Simulation summary

Compound  Space group  Case  Functional  Result
tetragonal Zr3GeO8  I-42m, tetragonal  magnesium at the germanium position, 1/4 substitution  r²SCAN+D3(BJ)  net μ_spin per cell 2 μ_B; maximum site-projected spin moment 0.112 μ_B
Cs4PdPtNi2H12  C2/m  -  r²SCAN  atomic volume 16.9 Å^3/atom